Simulation summary

r2SCAN+rVV10 gives a self-trapped electron polaron in Zn(NH3)CO3 [Pna2_1] a polaron stabilization energy of 0.23 eV, an E_c − E_t of 2.70 eV and a distortion energy E_dist of 2.47 eV.
r2SCAN predicts that a self-trapped electron polaron in Lu2CaO4 [Pnma] has a polaron stabilization energy of 0.15 eV, an E_c − E_t of 1.33 eV and a distortion energy E_dist of 1.18 eV.